Calculations on the reaction O-[C4H12NSi]* + Hf(OiPr)4 → O-Hf(OiPr)3* + [C4H12NSi]OiPr (Hf(OiPr)4 = tetraisopropoxohafnium) at a full inhibitor layer of bis(dimethylamino)dimethylsilane (bound by SiMe2(NMe2)2 + H* → SiC4H12N* + C2H7N; 1.7 per nm²) on a-HfO2 slab with 6.7 surface OH per nm² (1.19 nm² supercell) with ωB97M-V//r2SCAN+rVV10 (remark: not checked against measurements; crowded by its periodic images; one patch of a glass that a learned potential made) yield an activation barrier from the adsorbed state of 1.81 eV.

With optB88-vdW//r2SCAN+rVV10, we obtain for MoCl5 adsorbed on H-terminated Si(110) (one H per top-layer Si atom) (1.25 nm² supercell) (remark: not checked against measurements) a molecular adsorption energy (negative if bound) of -0.64 eV.

Calculations on the reaction CCTBA → Co2(CO)6* + C6H10* (CCTBA = dicobalt hexacarbonyl tert-butylacetylene) at a full inhibitor layer of butanethiol (bound by BuSH → C4H9S* + ½ H2; 5.6 per nm²) on clean TiN(100) (10 Pa gas pressure, 1.78 nm² cell) with transition-state theory on optB88-vdW//r2SCAN+rVV10 (remark: not checked against measurements; a structure isn't fully relaxed; a surface atom is drawn up, over an unknown barrier; from a constrained structure, not a true saddle; its electronic state is in doubt; the reference layer relaxed to a lower form; with estimated vibrations) yield a lg(k/s⁻¹) for the reaction starting from the adsorbed state, 250 °C of -51.6.

With HSE06-D3(BJ)//r2SCAN+rVV10, we obtain for the reaction [C6H6N]* + MoCl5 → Cl* + [C6H6N]MoCl4 at a full inhibitor layer of aniline (bound by aniline + OH* → C6H6N* + H2O; 4.9 per nm²), less one molecule per cell, on hydroxyl-covered wurtzite ZnO(0001) (bridging OH coverage 5.6 nm⁻²) (1.44 nm² supercell) (remark: not checked against measurements; in the adsorbed product the ligand only bridges to the surface; its electronic state is in doubt; other bonds change too; the polar slab has an unscreened field; the reference layer relaxed to a lower form) an adsorbed-product state energy with respect to the isolated reactants of -2.18 eV.